Calculated properties

1. amorphous InGaZnO4 of low density (5.24 g/cm³), O atom (bonded to 1 In and 2 Ga at 1.82 to 2.25 Å), defect-free, quenched sample 6: HSE06 on r2SCAN geometries (remark: such values missed their lab check; a learned potential made the glass) quadrupole coupling C_Q of ¹⁷O 5.17 MHz
2. amorphous indium-gallium oxide (3:1 In:Ga), O atom (bonded to 2 In and 1 Ga; 2.79 Å from the defect) at an O vacancy holding two H (charge 0; as two H on metals; the missing O was bonded to 1 In and 2 Ga; nearest metals Ga at 1.8 Å, In at 2.2 Å, Ga at 2.5 Å, Ga at 2.9 Å and Ga at 3.5 Å): HSE06 on r2SCAN geometries (remark: such values missed their lab check; a learned potential made the glass) quadrupole coupling C_Q of ¹⁷O 2.86 MHz
3. amorphous In-Zn oxide (In:Zn = 5:1), O atom (bonded to 4 In; 2.88 Å from the defect) at an O vacancy holding one H (charge +1; as H on metal; the missing O was bonded to 4 In; nearest metals In at 2.0 Å, In at 2.2 Å, In at 2.8 Å, In at 3.0 Å and In at 3.6 Å): DFT (r2SCAN) (remark: such values missed their lab check; a learned potential made the glass) quadrupole coupling C_Q of ¹⁷O -1.94 MHz, field-gradient asymmetry η 0.17
4. amorphous oxide with a metal composition of In:Ga:Zn = 4:2:3, O atom (bonded to 1 In, 1 Ga and 2 Zn; to 1 In, 1 Ga and 1 Zn without the defect; 2.94 Å from the defect) at an O vacancy holding one H (charge -1; as H on metal; the missing O was bonded to 2 In and 2 Ga; nearest metals In at 1.5 Å, Zn at 1.7 Å, In at 2.3 Å, Ga at 2.8 Å and Ga at 3.7 Å): DFT (r2SCAN) (remark: such values missed their lab check; a learned potential made the glass; metals trap two of the electrons, and in HSE06 such forms are almost never as stable as charge +1) quadrupole coupling C_Q of ¹⁷O 3.31 MHz, field-gradient asymmetry η 0.55
5. amorphous oxide with a metal composition of In:Ga:Zn = 10:1:1, O atom (bonded to 4 In; 3.04 Å from the defect) at an O vacancy (charge +2; the missing O was bonded to 3 In; nearest metals In at 2.3 Å, In at 2.3 Å, In at 2.5 Å, In at 3.1 Å and In at 3.2 Å): DFT (r2SCAN) (remark: such values missed their lab check; a learned potential made the glass) quadrupole coupling C_Q of ¹⁷O 3.63 MHz, field-gradient asymmetry η 0.55
6. amorphous Ga-Zn oxide (Ga:Zn = 2:1), O atom (bonded to 1 Ga and 2 Zn; to 2 Ga and 2 Zn without the defect; 2.51 Å from the defect) at an O vacancy holding one H (charge -1; as H on metal; the missing O was bonded to 2 Ga and 2 Zn; nearest metals Ga at 1.1 Å, Ga at 1.7 Å, Zn at 2.5 Å, Ga at 3.2 Å and Zn at 3.4 Å): LAK on r2SCAN geometries (remark: such values missed their lab check; a learned potential made the glass; metals trap two of the electrons, and in HSE06 such forms are almost never as stable as charge +1; includes a lasting rearrangement of the glass) quadrupole coupling C_Q of ¹⁷O 4.26 MHz
7. non-crystalline Ga2O3, O atom (bonded to 3 Ga; 3.95 Å from the defect) (the lower in coupling of 2 such) at an O vacancy holding one H (charge +1; as H on metal; the missing O was bonded to 4 Ga; nearest metals Ga at 1.8 Å, Ga at 2.1 Å, Ga at 2.2 Å, Ga at 2.3 Å and Ga at 3.4 Å): LAK on r2SCAN geometries (remark: such values missed their lab check; a learned potential made the glass) quadrupole coupling C_Q of ¹⁷O 5.69 MHz
8. amorphous oxide with a metal composition of In:Ga:Zn = 3:1:2, O atom (bonded to 2 In and 2 Zn; 3.36 Å from the defect) at an O vacancy (charge 0; the missing O was bonded to 3 In; nearest metals In at 1.3 Å, In at 1.9 Å, In at 2.6 Å, In at 3.6 Å and Zn at 3.8 Å): HSE06 on r2SCAN geometries (remark: such values missed their lab check; a learned potential made the glass) quadrupole coupling C_Q of ¹⁷O 1.98 MHz
9. amorphous In-Zn oxide (In:Zn = 1:1), O atom (neighbours Zn at 1.93 Å (which has 4 O), In at 2.19 Å (4 O), In at 2.31 Å (6 O), In at 2.36 Å (7 O); 3.24 Å from the defect) at interstitial H (charge -1; as H on metal; nearest metals In at 1.8 Å, Zn at 2.3 Å, Zn at 2.7 Å, Zn at 2.9 Å and Zn at 3.0 Å): LAK on r2SCAN geometries (remark: such values missed their lab check; a learned potential made the glass; usually not the lowest form at this charge; includes a lasting rearrangement of the glass) quadrupole coupling C_Q of ¹⁷O 3.04 MHz, field-gradient asymmetry η 0.25
10. non-crystalline In2O3, O atom (bonded to 4 In at 2.09 to 2.33 Å), pristine, quenched model 3: r2SCAN with semicore states (remark: such values missed their lab check; a learned potential made the glass) quadrupole coupling C_Q of ¹⁷O -1.55 MHz
11. amorphous oxide with a metal composition of In:Ga:Zn = 2:1:2, O atom (bonded to 3 Zn at 1.90 to 1.92 Å), pristine, quenched model 2: LAK on r2SCAN geometries (remark: such values missed their lab check; a learned potential made the glass) quadrupole coupling C_Q of ¹⁷O 3.02 MHz
12. amorphous indium-zinc oxide (1:2 In:Zn), O atom (bonded to 4 Zn; 2.90 Å from the defect) at an O vacancy (charge 0; the missing O was bonded to 1 In and 3 Zn; nearest metals In at 1.9 Å, Zn at 2.0 Å, Zn at 2.5 Å, Zn at 2.6 Å and Zn at 3.3 Å): DFT (r2SCAN) (remark: such values missed their lab check; a learned potential made the glass; the structure isn't a minimum in HSE06; includes a lasting rearrangement of the glass; the sign means little, as η is near 1) quadrupole coupling C_Q of ¹⁷O 2.07 MHz, field-gradient asymmetry η 0.92
13. amorphous oxide with a metal composition of In:Ga:Zn = 2:1:3, O atom (bonded to 2 In and 1 Zn; to 2 In and 2 Zn without the defect; 2.37 Å from the defect) at an O vacancy (charge 0; the missing O was bonded to 1 In, 1 Ga and 2 Zn; nearest metals Zn at 1.7 Å, In at 1.7 Å, Ga at 2.0 Å, Zn at 2.4 Å and Zn at 3.5 Å): LAK on r2SCAN geometries (remark: such values missed their lab check; a learned potential made the glass; it may ionize in a larger cell; includes a lasting rearrangement of the glass) quadrupole coupling C_Q of ¹⁷O 2.11 MHz
14. amorphous oxide with a metal composition of In:Ga:Zn = 2:2:1, O atom (bonded to 2 In, 1 Ga and 1 Zn; 3.88 Å from the defect) at interstitial H (charge +1; as a hydroxyl; nearest metals Ga at 2.3 Å, Ga at 2.5 Å, Ga at 2.6 Å, In at 2.7 Å and In at 3.5 Å): DFT (r2SCAN) (remark: such values missed their lab check; a learned potential made the glass; includes a lasting rearrangement of the glass) quadrupole coupling C_Q of ¹⁷O -2.81 MHz, field-gradient asymmetry η 0.49
15. amorphous indium-zinc oxide (1:3 In:Zn), O atom (bonded to 3 In and 1 Zn; 3.03 Å from the defect) at an O vacancy holding two H (charge 0; as two H on metals; the missing O was bonded to 1 In and 3 Zn; nearest metals Zn at 1.9 Å, Zn at 2.1 Å, Zn at 2.2 Å, In at 2.3 Å and Zn at 3.0 Å): DFT (r2SCAN) (remark: such values missed their lab check; a learned potential made the glass) quadrupole coupling C_Q of ¹⁷O 1.68 MHz, field-gradient asymmetry η 0.71
16. amorphous oxide with a metal composition of In:Ga:Zn = 1:1:2, O atom (bonded to 1 Ga and 2 Zn at 1.83 to 1.93 Å), pristine, quenched model 4: HSE06 on r2SCAN geometries (remark: such values missed their lab check; a learned potential made the glass) quadrupole coupling C_Q of ¹⁷O 5.44 MHz